First-principles data

Q: What does rSCAN give for α-CTa$_2$ (pressurized to 6 GPa) (remark: doubtful)?
A: The average Fermi velocity is 4.576 10⁵ m/s.

Task: estimate the DFT (r2SCAN) result for D022 Ga$_3$Ta (keeping the TaAl$_3$ lattice).
Answer: elastic stiffness constant C$_{33}$ 283.0 GPa, elastic stiffness constant C$_{44}$ 82.08 GPa, ω$_p$ ∥ c 2.232 eV, (ρλ)_avg over directions 47.92 10⁻¹⁶ Ω m², ρλ along the c-axis 41.09 10⁻¹⁶ Ω m² and VRH Poisson's ratio 0.235

In experiments on Al3Ti (tI8, I4/mmm), the bulk modulus is 105.6 GPa (polycrystal, average of single-crystal constants).
Q: What does DFT (PBEsol) give for Al$_3$Ti in Cmmm, No. 65?
A: The bulk modulus B is 105 GPa.

Q: What does DFT (r2SCAN) give for cubic perovskite caesium cadmium fluoride (remark: doubtful)?
A: The harmonic mean of the directional hole effective masses is 1.084 m0.

Q: What does PBE+D3(BJ) give for HgNa$_2$O$_2$ in I4/mmm, No. 139 (under biaxial strain of -1.5% in the (001) plane) (remark: doubtful)?
A: The harmonic mean of the directional hole effective masses is 1.847 m0.

Task: estimate the DFT (r2SCAN) result for In in I4/mmm, No. 139 ([001]–[100] shear strain: +3%).
Answer: electronic density of states near the Fermi level (within about 0.2 eV) 0.425 states/eV per atom, average Fermi velocity 15.62 10⁵ m/s, strain energy 0.462 meV per atom and shear stress τ 0.220 GPa

Q: What does HSE06@PBE give for antifluorite K2Se in Fm-3m?
A: The theoretical minimum direct band gap is 3.191 eV.

Q: What does DFT (PBEsol) give for rhombohedral Sb in R$\bar{3}$m, No. 166 (under biaxial strain of +2% in the (0001) plane)?
A: The ε$_{zz}$ (z normal to the (0001) plane) is -2.096 %.